Calculated properties

rev-vdW-DF2 run on Sc2SeS in P63/mmc, Br substituting for Se (Br(Se)), 1 out of 8 (remark: doubtful: it includes the strain energy of another functional's geometry) finished: substitutional energy = 1.01 eV